Compound, System, Theory, Remark, Electron affinity (EA) [eV]
Bi3SbS3Te3, "sheet, +2% biaxial strain in its plane", r2SCAN, doubtful, 5.1
SnSc2Se4, isolated sheet, rev-vdW-DF2, doubtful, 5.1
GeSb2Se4, sheet, rev-vdW-DF2, doubtful, 5.0
GaSe, "isolated sheet, biaxial strain ε_∥ = +1%", PBEsol, -, 3.9
MoO3, "isolated sheet, in-plane uniaxial ε = +1%, ⊥ shortest lattice translation", HSE03, -, 6.4
LaYGeI2, "isolated sheet, biaxial strain ε_∥ = -1.5%", r2SCAN, doubtful, 4.5
ordered W0.5Mo0.5S2, "isolated sheet, biaxial strain ε_∥ = +2%", PBEsol, -, 4.4
GeSe, "isolated sheet, uniaxial strain ε_xx = +1.5%, x ∥ shortest lattice vector", LDA, -, 3.7
HfSeTe, "isolated sheet, biaxial strain ε_∥ = +1.5%", r2SCAN, doubtful, 4.6
SnO2, "isolated sheet, at the lattice parameters of PtO2", r2SCAN+rVV10, -, 5.2
ordered In0.75Ga0.25S, isolated sheet, PBEsol, doubtful, 4.5
SnSeS, isolated sheet, HSE06@PBE, doubtful, 5.1
Ti3S5Se, isolated sheet, r2SCAN, -, 5.7
Ge2PBr, isolated sheet, PBEsol, -, 4.4
MoTe2, "isolated sheet, biaxial strain ε_∥ = -1%", PBE, -, 3.7
SnSiO3, isolated sheet, WC, -, 1.9